DFT results

An O atom (of a hydroxyl; neighbours Ga at 1.91 Å (which has 4 O), In at 2.29 Å (6 O), In at 2.33 Å (6 O); H at 0.991 Å; 0.99 Å from the defect) at interstitial H (charge +1; as a hydroxyl; nearest metals Ga at 2.4 Å, Ga at 2.5 Å, In at 2.5 Å, Ga at 2.6 Å and In at 2.8 Å) in non-crystalline In-Ga oxide of metal composition In:Ga = 1:2 (broadening of 1 eV, energy axis shifted so the ZnO peak matches experiment) was studied in r2SCAN with a full core hole (remark: not checked against measurements; a learned potential made the glass), where its peak cross-section of the O K-edge absorption (1st of 3 peaks) equals 1.03 Mb, its peak cross-section of the O K-edge absorption (2nd of 3 peaks) equals 1.10 Mb and its peak cross-section of the O K-edge absorption (3rd of 3 peaks) equals 1.12 Mb.